[DFT (PBE)] Mn-Ir compound Mn3Ir (P63/mmc), (0001) surface plane, 4.0 Å slab (remark: doubtful): DOS within ~0.2 eV of EF = 1.216 states/eV per atom
[DFT (PBE)] Ta4Nb2N3 (C2/m): volume = 13.5 Å³/atom